According to DFT-PBEsol, Mg2 Nd1 Sm1 (Fm-3m) has a net moment of 2.56 μB/atom.